Computed values

When tetragonal HfO2 is calculated with PBE, the energy relative to the fluorite structure is -34.36 meV/atom.

We ran SevenNet-0+D3(BJ) (machine-learned potential) on ZrO2 in Pca2_1 and found that its energy relative to the fluorite structure is -34.94 meV/atom.